crystal	case	method	remark	result
gaseous Co(CF3)(CO)3	name: tricarbonyl(trifluoromethyl)cobalt	ωB97M-V//ωB97X-D3(BJ)	-	Co 3d weight in the excess-electron MO of the relaxed anion 70 %; C 2p weight in the excess-electron MO of the relaxed anion 15 %; O 2p weight in the excess-electron MO of the relaxed anion 7 %; C 2s weight in the excess-electron MO of the relaxed anion 4 %; root-mean-square orbital radius r_rms of the excess electron (relaxed anion) 1.4 angstrom
gaseous CoCp(chd)	name: (1,3-cyclohexadiene)(cyclopentadienyl)cobalt	ωB97M-V//ωB97X-D3(BJ)	spin-contaminated	Co 3d weight in the excess-electron MO of the relaxed anion 63 %; C 2p weight in the excess-electron MO of the relaxed anion 34 %; root-mean-square orbital radius r_rms of the excess electron (relaxed anion) 1.7 angstrom